DFT results

Q: What does PBEsol give for AlTlPAs (space group R3m) (remark: doubtful: the gap is so narrow that the bands may be crossed or inverted)?
A: The computed band gap is 0.1 eV.

Task: estimate the r²SCAN+SOC result for RhMoNb$_6$ (space group Cmmm).
Answer: computed band gap 0.0 eV

Task: estimate the HSE06 result for FeW (space group Cmmm).
Answer: computed band gap 0.0 eV

Task: estimate the HSE06 result for BaLaCu2As2 (space group P-3m1).
Answer: computed band gap 0.0 eV

Task: estimate the r2SCAN result for ordered Hf$_{0.5}$Zr$_{0.5}$O$_2$ (space group Cmmm) (at 6 GPa).
Answer: computed band gap 4.2 eV

Task: estimate the mBJ result for hexagonal zinc(II) selenide (+2% biaxial strain in the (11-20) plane, other dimensions held).
Answer: computed band gap 2.6 eV
In the lab, unstrained ZnSe (wurtzite, P63mc) shows a band gap of 2.83 eV (300 K).

Q: What does DD-RSH-CAM give for Al$_3$InP$_3$As (space group Pm)?
A: The computed band gap is 2.2 eV.

Q: What does HSE12s give for ordered BeS$_{0.5}$Se$_{0.5}$ (space group P$\bar{4}$m2) (at 4 GPa)?
A: The computed band gap is 3.3 eV.

Task: estimate the AM05 result for Al$_3$Zn$_2$Sc (space group P6/mmm).
Answer: computed band gap 0.0 eV

Task: estimate the AM05 result for TiNbGaAl (space group Pmmm) (+2% biaxial strain in the (100) plane, other dimensions held).
Answer: computed band gap 0.0 eV

Q: What does r2SCAN give for ordered Mg$_{0.75}$Hg$_{0.25}$Se (space group P$\bar{4}$3m)?
A: The computed band gap is 1.8 eV.

Q: What does RS-DDH give for Sn$_2$TiBa$_3$O$_9$ (space group P$\bar{3}$m1)?
A: The computed band gap is 4.8 eV.

Task: estimate the HSE06 result for ZnAgTi (space group P$\bar{6}$m2).
Answer: computed band gap 0.0 eV

Q: What does HSE06 give for Zn$_4$AuZr (space group P6/mmm) (+1.6% biaxial strain in the (11-20) plane, other dimensions held)?
A: The computed band gap is 0.0 eV.

Task: estimate the HSE12s result for InSrClBr$_2$ (space group P2$_1$/m) (-2.4% biaxial strain in the (001) plane).
Answer: computed band gap 3.5 eV

Q: What does HSE06 give for Al$_2$In$_3$P$_2$As$_3$ (space group R3m) (-0.5% biaxial strain in the (0001) plane)?
A: The computed band gap is 1.2 eV.

Q: What does HSE06 give for Mg$_2$Ba$_2$As$_2$O (space group I4/mmm)?
A: The computed band gap is 0.9 eV.

Q: What does r²SCAN+D3(BJ) give for BaSrZnGa (space group R3m)?
A: The computed band gap is 0.0 eV.

Q: What does vdW-DF-cx give for InPt$_2$F$_8$ (space group C2/m)?
A: The computed band gap is 0.0 eV.

Q: What does PBEsol+DMFT give for CuNi$_2$MnN (space group P4/mmm) (remark: not the ground state)?
A: The computed band gap is 0.0 eV.

Task: estimate the optPBE-vdW result for RuIrNiAl3 (space group P3m1) (on the lattice of RuCoNiAl3).
Answer: computed band gap 0.0 eV

Q: What does HSE06 give for Mo$_3$Ta$_5$ (space group Pmm2)?
A: The computed band gap is 0.0 eV.

Task: estimate the HSE06 result for CdPtF$_6$ (space group R$\bar{3}$).
Answer: computed band gap 4.5 eV

Q: What does r2SCAN give for Si4GeSn3 (space group Pmm2) (remark: doubtful: the gap is so narrow that the bands may be crossed or inverted)?
A: The computed band gap is 0.0 eV.